Calculated properties

- reaction Al(CH3CH(CH2)CH3)(acac)* → Al(acac)* + CH3CH(CH2)CH3* on Al/Cu-terminated θ-CuAl2(101), acac: acetylacetonate: rev-vdW-DF2 Al-C distance in the transition state (breaking bond) 2.46 Å, magnitude of the transition state's imaginary frequency (rigid slab) 88 cm-1, net Bader charge on the adsorbate in the transition state -0.97 e, zero-point correction to the forward barrier -0.04 eV